Calculated properties

With r2SCAN meta-GGA, we obtain for Rh2TiGe (I4/mmm) a real part ε_1 of the complex permittivity for 633 nm light of 18 and an imaginary permittivity ε″ at 633 nm of 24.
Calculations on SrMgPtZn2 (Imm2) with r2SCAN meta-GGA yield a hyperbolic bandwidth of 0.00 eV and an avg. Im ε_inter for λ from 800 to 2500 nm of 50.